Compound  Space group  System  Method  Remark  Result
Hf-site In near the a-HfO2/a-In3GaZn2O8 interface  -  at a depth of 0.0 Å in amorphous In3GaZn2O8 from interface 1, 6-fold coordinated by O  HISS  one site in one model; shallow levels aren't counted  stable charge state at the a-In3GaZn2O8 VBM 1 e; q at E_F = E_CBM of amorphous In3GaZn2O8 -1 e
IrSi  Pnma  Al incorporated on the Si sublattice (AlSi)  PBEsol on r2SCAN geometries  not checked against measurements  heat of solution of aluminum (references: bulk Al and bulk Si) 0.35 eV
CH3CH2OH adsorbed on Mo(110) precovered with 2.3 (EtCp) per nm²  -  1.75 nm² cell  rev-vdW-DF2  -  longest C-H bond length in the adsorbate 1.11 Å; carbon–carbon bond length in the adsorbate 1.52 Å; carbon–oxygen bond length in the adsorbate 1.43 Å; oxygen–hydrogen bond length in the adsorbate 0.99 Å
AlN  P63mc  ordered alloy with C substituting for 1 of 8 N atoms, wz-Al8N7C, charge-neutral, SG Cm, stretched along [0001] under uniaxial stress conditions  HSE06 on r2SCAN geometries  the structure may change to another form before the highest stress; the cell distorts with no load, and only one orientation of that was followed; on a coarse k-mesh that may miss the band edges  bandgap between the highest occupied and lowest unoccupied states at the maximum of the r2SCAN stress–strain curve (zero if the guest species contributes free carriers) 0.00 eV
SiC  F-43m  Mo_Si at the C core of the 90° Shockley partial dislocation, Burgers vector 1/6⟨112⟩, line along ⟨110⟩, glide plane (111), core structure: glide set, with the double-period reconstruction, one defect per 12.3 Å of line  r2SCAN  -  d_min(Mo–X) in bulk, X = any neighboring atom, charge state +1 1.99 Å; q_Löwdin(Mo), bulk, defect charge +1 1.10 e; Hirshfeld moment on the Mo atom in the bulk crystal (q = +1) 0.74 μ_B
amorphous InGaO_x (In/Ga = 1/5)  -  Ga atom (bonded to 5 O; 3.16 Å from the defect) at interstitial H (charge -1; as H on metal; nearest metals Ga at 1.9 Å, In at 1.9 Å, Ga at 3.0 Å, Ga at 3.2 Å and Ga at 3.5 Å)  r2SCAN  such values missed their lab check; a learned potential made the glass; usually not the lowest form at this charge  nuclear quadrupole coupling constant C_Q of ⁷¹Ga 15.0 MHz; electric-field-gradient (EFG) asymmetry η 0.81
ZnGaInO4  P2/m  O–W complex (O_i–W_In), ordered cation arrangement, at the In site with 6 O nearest neighbours, mean distance 2.19 Å, net magnetization 0 μB in charge state +3 and 1 μB in charge state +2, metastable structure in charge state +2  r2SCAN  one charge is never the lowest (negative U)  mass-weighted lattice relaxation ΔQ between the +3 and +2 charge states 4.42 amu^½ Å; max. atomic displacement, +3/+2 0.40 Å
the aqueous equilibrium [NbO(O2)2(H2O)2]⁻ + H2O2 ⇌ [Nb(O2)3(H2O)2]⁻ + H2O  -  ligand, in any protonation state: peroxide  LC-ωPBE-D3(BJ)/SMD//B3LYP-D4 with no outer waters  not checked against measurements, and ωB97M-V/SMD's mean absolute error on binding constants is 9.3 log units  log10(K_eq) at T = 25 °C 2.4
the reaction AlH2(CH3)* → AlH(CH3)* + H* on Al-terminated NiAl(100)  -  -  optB88-vdW//rev-vdW-DF2  the same calculation in rev-vdW-DF2 missed its lab check  activation energy from the adsorbed reactant 0.38 eV; transition-state energy referenced to the vapour-phase reactant -2.36 eV
TiB2  P6/mmm  Cl_i diffusion, along [001], the slowest diffusion direction  r2SCAN+rVV10 + harmonic transition-state theory on rescaled r2SCAN geometries and vibrations  not checked against measurements; the barrier for three-dimensional diffusion is at rougher settings; one hop wasn't confirmed by a DFT saddle, so a barrier may be higher; most of the impurity would be trapped at vacancies, so a measured diffusivity would be lower  log10 of the diffusion coefficient in m²/s at 100 °C -35.7; log10 of the diffusion coefficient in m²/s at 400 °C -22.5; log10 of the diffusion coefficient in m²/s at 800 °C -16.4; activation energy for diffusion from the Arrhenius slope at 400 °C 2.20 eV; log₁₀[D₀/(m² s⁻¹)] at 400 °C -6.1
Cd-doped layered hexagonal ZnO (8.33% of cation sites, layers held flat)  -  epitaxial constraint: wurtzite-phase (0001), biaxial strain -2%, single quasirandom configuration, Zn44Cd4O48  HSE06 on r2SCAN+rVV10 geometries  not checked against measurements  valence band maximum relative to that of the wurtzite film, aligned at the anions 0.03 eV; conduction-band minimum (CBM) position vs. that of the WZ film, with energies lined up at the anions 0.04 eV
amorphous InZnO_x (In/Zn = 5/1)  -  In atom (bonded to 5 O; 2.58 Å from the defect) at interstitial H (charge +1; as a hydroxyl; nearest metals In at 2.6 Å, In at 2.7 Å, In at 2.8 Å, In at 2.9 Å and In at 3.1 Å)  HSE06 on r2SCAN geometries  such values missed their lab check, which had only other elements; a learned potential made the glass  ¹¹⁵In NQCC (C_Q) -211 MHz
the aqueous cleavage of the Ge-N bond of GeF3-NH2 (a cluster model of the oxidised surface of a nitride of Ge) by H2O2 (keeping its O-O bond)  -  3 further explicit waters, etchant at 1 mol/L, associative path  r2SCAN-D4/SMD//B3LYP-D4  this method missed its lab check; no saddle was found, so a constrained structure stands in for it  ΔG_TS1 relative to the sum of the isolated reactants (Ge–O bond making, T = 25 °C) 27.5 kJ/mol
gaseous MoOFCl  -  name: chlorofluorooxomolybdenum  G0W0@ωB97X-D3(BJ)//ωB97X-D3(BJ)  not checked against measurements  binding energy of occupied level 13 counted down from the HOMO, degenerate levels counted once 15.7 eV; binding energy of occupied level 14 counted down from the HOMO, degenerate levels counted once 16.4 eV; binding energy of occupied level 15 counted down from the HOMO, degenerate levels counted once 24.9 eV; binding energy of occupied level 16 counted down from the HOMO, degenerate levels counted once 29.1 eV; binding energy of occupied level 17 counted down from the HOMO, degenerate levels counted once 36.0 eV
interstitial O near the interface of SiO2 on Si0.5Ge0.5(001) strained to Si  -  7.0 Å into the Si0.5Ge0.5 from interface 2, bonded to 2 Si at charge 0  HISS  one site in one model; shallow levels aren't counted  q (E_VBM ≤ E_F ≤ E_CBM, Si0.5Ge0.5) 0.00 e
α-cristobalite SiO2(101) surface with 4.9 single silanol groups per nm²  -  band of the Si-O stretch of OH bonded to Si (mixed with the bend of OH bonded to Si; motion of the slab's own bonds; the lower in wavenumber of 2 such; 2 modes per cell) at the reacting site before the step O-SiMe3* + SiH2(NEt2)2 → O-SiH2(NEt2)* + SiMe3(NEt2) (earlier: SiMe3(NMe2) binds at O-H and loses NMe2 as HNMe2), simulation cell of 1.6 nm²  r2SCAN+rVV10  not checked against measurements  infrared intensity per cell for polarization perpendicular to the surface 200 km/mol
entrance-channel complex of the gas-phase WOF4 + SiH2Cl2 → WO(SiHCl2)F3 + HF silylation  -  in the singlet electronic state  ωB97X-D3(BJ)  -  relative entropy at 298 K and 1 bar (vs. separated reactants) -147.0 J/(mol K); r_W–Cl (extra reactant–reactant bond) 2.89 Å; Mayer bond order of the additional W–Cl bond between the two reactants 0.22; net Hirshfeld charge on the first reactant moiety -0.12 e
Al(CH3)2Cl adsorbate on gamma-TiAl(110) (Al termination) precovered with Ti at 19.0 nm⁻²  -  A = 1.37 nm²  rev-vdW-DF2  the surface itself rearranges; the layer rearranges into a lower form than its reference; an adsorbed state may be short-lived; it may split as it lands  change in work function due to adsorption 0.06 eV; highest-frequency harmonic mode of the adsorbate 3017 cm⁻¹
Mn6 cluster adsorbed on clean ZrN(100)  -  lowest-energy flat-lying configuration  r2SCAN+rVV10  -  minimum Mn–Mn distance within the cluster 2.89 Å; nearest-neighbour distance to surface N 2.08 Å; net Bader charge of the cluster 0.13 e; net Hirshfeld spin moment of the cluster 27.0 μ_B; cluster–support adhesion energy, E_adh (gas-phase cluster fixed in the adsorbed geometry as reference, positive for binding) 11.68 eV
AlH2I surface species on a Ni2Al3(10-11) slab with aluminum termination  -  -  detailed balance with unit sticking on rev-vdW-DF2  this method missed its lab check on binding energies  log10 of the rate constant for desorption in s⁻¹ at 200 °C -9.2; log10 of the rate constant for desorption in s⁻¹ at 300 °C -4.7; log10 of the rate constant for desorption in s⁻¹ at 400 °C -1.5
ferroelectric orthorhombic HfO2  -  vacancy–Ti complex (VO–TiHf), charge -2, spin 1, on the O site with 4 Hf at a mean 2.18 Å, about C1 symmetry, nucleus: Ti with 6 O at 2.19 to 2.36 Å, part of the defect and with the most spin  r2SCAN on HSE06 geometries  transition-metal guests' couplings missed their lab check; much of the isotropic part may be the PAW potential's error; the electron may be partly the host's own; the orbital term is left out, and may be large; in a test radical the isotropic part was over 25% off the all-electron value  isotropic hyperfine parameter a for ⁴⁷Ti 8.24 MHz
substitutionally Mg-doped Σ5 (310)[001] symmetric tilt GB in fcc Cu  -  40-site bicrystal (narrowest width 3.6 Å, GBs 12 Å apart) with one Mg per 0.20 nm² of GB, stretched normal to the GB plane at 0 K with the lateral cell vectors frozen  r2SCAN  not checked against measurements; too small to tell from the scatter between runs  ideal tensile strength change vs. pristine GB -9.5 %
Si-O bond cleavage of the Si(OH)3-OSi(CH3)3 cluster for a silylated oxide or low-k film, via acid hydrolysis by H3O⁺ in water  -  3 added explicit waters, c(etchant) = 1 mol/L, along the associative path  r2SCAN-D4/SMD//B3LYP-D4  this method missed its lab check; the change with temperature is unreliable; probably too high, as the hydronium must stay beside the bond  log10 of the reaction rate per bond in 1/s from the Eyring equation at 80 °C with 1 M etchant -1.5; log10 of the reaction rate per bond in 1/s from the Eyring equation at 160 °C with 1 M etchant -0.9
the reaction SiH3CH3* → CH3* + SiH3* on Si-terminated tetragonal MoSi2(112) precovered with 8.1 Cl per nm²  -  1.24 nm² cell  RPBE//rev-vdW-DF2  not checked against measurements; the surface itself rearranges; the layer rearranges into a higher form than its reference, and a lower one may exist; the layer has a lower arrangement that the search missed; may include a further rebuilding of the surface  ΔE_rxn (species adsorbed separately) 1.40 eV
aqueous cleavage of the Sn-O bond of Sn(CH3)(OH)2-OSn(OH)2CH3 (a cluster model of a tin-oxo resist) by HO2⁻ (keeping its O-O bond)  -  3 additional explicit H₂O, etchant at 1 mol L⁻¹, path starting with binding of the new group at the metal center  ωB97M-V/SMD//B3LYP-D4  this method missed its lab check; a lower path may exist; the metal has fewer neighbors than in many solids, so may react far more easily than its film; the metal may hold too few waters; ωB97M-V's barriers on metals are below measured ones; forms with a further bridge, which can be much lower, were left out  log10 of the reaction rate per bond in 1/s from the Eyring equation at 25 °C with 1 M etchant 6.7
BSG (Si30B8O72, B:Si = 4:15)  -  one H2O molecule, at the bottleneck in one periodic cell, closest contact 1.78 Å between H of the gas and O of the glass, opening centred 2.09 Å from the nearest atom of the undisturbed structure  r2SCAN on r2SCAN+rVV10 geometries  not checked against measurements; the glass is a bond-switching model; what the saddle joins is unconfirmed; the barrier is only a lower bound for its path; a lower path may be missing  permeation barrier (highest point on the lowest-barrier path through the glass, relative to the free gas) 0.32 eV; diffusion energy barrier ΔE_diff (top of the easiest pathway through the glass, with the lowest-energy site as zero) 0.69 eV
Si-O bond scission in Si(CH3)2(OH)-OSiH3 (low-k SiCOH cluster model) by aqueous OH⁻ in the presence of N(CH3)4⁺  -  3 extra explicit H2O, [preassociated etchant] = 1 M, associative mechanism  ωB97M-V/SMD//B3LYP-D4  this method missed its lab check  gas-phase electronic term ΔE‡_gas of the Gibbs energy of activation at 25 °C 30.6 kJ/mol; continuum solvation component of the Gibbs free energy barrier at 25 °C 29.9 kJ/mol; zero-point energy contribution to the Gibbs free energy of activation at 25 °C -2.4 kJ/mol; thermal enthalpy component of the free energy barrier at 25 °C -3.1 kJ/mol; entropy correction (-TΔS) to the Gibbs activation energy at 25 °C 7.0 kJ/mol
RhCl2 adsorbed on Rh(211) already carrying 3.7 P adatoms per square nanometre  -  A = 1.07 nm²  optB88-vdW//rev-vdW-DF2  the same calculation in rev-vdW-DF2 missed its lab check on clean surfaces  energy of formation from Rh(s), HCl(g) and H2(g) -1.69 eV; change in E_ads with respect to the pristine surface (positive = less strongly bound) 0.79 eV
Nb3Al  Pm-3n  free-standing 1.01 nm thick (110) film, 11 atomic layers, both faces Nb-terminated and cut 0.92 Å above the next Al layer  PBEsol + non-self-consistent spin-orbit coupling on rescaled r2SCAN geometries  functionals differ widely on its moments  N(E_F) 1.45 states/(eV atom)
Ta  Im-3m  substitutional Hf (Ta site) at the 1/2⟨111⟩ dislocation of screw character, b = 1/2⟨111⟩, line direction ⟨111⟩, defect spacing of 8.5 Å along the line  RPBE on PBEsol geometries  the same calculation in r2SCAN missed its lab check  E_b to the dislocation, positive if attractive 0.16 eV
acetylacetone (enol) adsorbed on bare rutile GeO2(110)  -  associative (non-dissociative) adsorption at 0.93 nm⁻²  r2SCAN+rVV10  at best metastable, as a reacted form is lower in r2SCAN+rVV10  net Bader charge of the adsorbate 0.12 e; VL shift upon adsorption -1.77 eV
Sr/Ge co-doped rocksalt AlN with 4.17% Sr and 4.17% Ge on the cation sites  -  relaxed lattice parameters and positions (zero stress), one Al44Sr2Ge2N48 SQS, no configurational averaging  r2SCAN+rVV10  -  effective number of nearest neighbors of Al 5.8; average bond distance of Al to its bonded neighbors 2.032 Å; effective number of nearest neighbors of Ge 6.0; average bond distance of Ge to its bonded neighbors 2.030 Å; effective number of nearest neighbors of Sr 6.0; average bond distance of Sr to its bonded neighbors 2.295 Å